Calculated properties

According to r2SCAN+rVV10, PdGaF7 (P-1) has a calculated direct gap Eg^dir of 1.54 eV.
At the HSE06 level, triclinic TlSrPb2SnV3O12 (P-1) shows a calculated direct gap Eg^dir of 3.58 eV, a D_calc of 5.53 g/cc and a decomposition energy (negative if stable) of 33 meV per atom.
At the HSE06 level, CrNb2Mo2O14 (Cm) shows a calculated direct gap Eg^dir of 3.09 eV and a calculated E_gap with SO coupling of 2.83 eV.
According to r2SCAN+U, MgCoHfO4 (P4122) has a calculated direct gap Eg^dir of 3.84 eV and a calculated E_gap with SO coupling of 3.79 eV.